Calculated properties

## indium gallium oxide (amorphous, 3 In per 1 Ga), In atom (bonded to 6 O; 3.47 Å from the defect) at interstitial H (charge -1; as H on metal; nearest metals Ga at 1.7 Å, In at 1.7 Å, Ga at 2.6 Å, In at 2.9 Å and In at 3.4 Å)
LAK on r2SCAN geometries results
remark: such values missed their lab check, which had only other elements; a learned potential made the glass; usually not the lowest form at this charge; includes a lasting rearrangement of the glass; the sign means little, as η is near 1
¹¹⁵In NQCC (C_Q): 225 MHz

## a-InGaZnO4 model prepared by cooling at 270 K/ps, In atom (bonded to 4 O and 1 H; to 6 O without the defect; 1.93 Å from the defect) at interstitial H (charge -1; as H on metal; nearest metals In at 1.9 Å, In at 1.9 Å, Zn at 2.9 Å, Ga at 3.1 Å and Zn at 3.7 Å)
LAK on r2SCAN geometries results
remark: such values missed their lab check, which had only other elements; a learned potential made the glass; usually not the lowest form at this charge; the sign means little, as η is near 1
¹¹⁵In NQCC (C_Q): -225 MHz

## indium zinc oxide (amorphous, 1 In per 2 Zn), In atom (bonded to 6 O at 2.11 to 2.36 Å), defect-free, melt-quenched sample 1
HSE06 on r2SCAN geometries results
remark: such values missed their lab check, which had only other elements; a learned potential made the glass
¹¹⁵In NQCC (C_Q): 283 MHz

## indium zinc oxide (amorphous, 5 In per 1 Zn), In atom (bonded to 6 O; 3.04 Å from the defect) at interstitial H (charge -1; as a hydroxyl; nearest metals In at 2.7 Å, In at 2.8 Å, In at 2.8 Å, In at 2.8 Å and In at 2.9 Å)
HSE06 on r2SCAN geometries results
remark: such values missed their lab check, which had only other elements; a learned potential made the glass; metals trap two of the electrons, and in HSE06 such forms are almost never as stable as charge +1; includes a lasting rearrangement of the glass
¹¹⁵In NQCC (C_Q): -137 MHz